First-principles data

monoclinic RbS5Tl [Cm], Te atom occupying a S lattice site (site 3 of 3), 1 of 20 replaced; DFT (LDA) (remark: doubtful: it includes the strain energy of another functional's geometry); substitutional energy 0.42 eV
CsLiCl2 [P4/nmm], Br substituting for Cl (6-fold site), 1 in 16; DFT-PBEsol; substitutional energy 0.35 eV
1T-Se2Ti [P-3m1], Ge atom occupying a Ti lattice site, 1 of 9 replaced; r2SCAN+rVV10; substitutional energy 3.84 eV
orthorhombic LiNiO4P [Cmcm], Ge atom occupying a P lattice site, 1 of 6 replaced; DFT-PBEsol; substitutional energy 3.78 eV
cubic AuNb3 [Pm-3n], Sc atom occupying an Au lattice site, 1 of 8 replaced; DFT (r2SCAN); substitutional energy 0.92 eV
BaZn3Ga4 [P4/mmm], Cd substituting for Ga, 1 in 16; BEEF-vdW (remark: doubtful: it includes the strain energy of another functional's geometry); substitutional energy 0.33 eV
tetragonal Ni4Sb4Sr3 [I-42m], La atom occupying a Sr lattice site, 1 of 9 replaced; DFT-PBEsol; substitutional energy -0.24 eV
Fe4AlSi3 [P4/mmm], Sn substituting for Al, 1 in 4; DFT-PBEsol; substitutional energy 2.59 eV
monoclinic CGe10Si5 [Pm], Al atom occupying a Ge lattice site (site 3 of 10), 1 of 20 replaced; PET-OMat-S (machine-learned potential); substitutional energy -0.06 eV
chalcopyrite-type P2SnZn, Se atom occupying a Sn lattice site, 1 of 10 replaced; DFT-PBEsol; substitutional energy 2.14 eV
gahnite (Al2O4Zn), Se atom occupying an Al lattice site, 1 of 16 replaced; WC (remark: doubtful: it includes the strain energy of another functional's geometry); substitutional energy 9.53 eV
rhombohedral Ba2LaO6Ta [R-3], Fe atom occupying a Ta lattice site, 1 of 4 replaced; DFT-PBEsol; substitutional energy 6.93 eV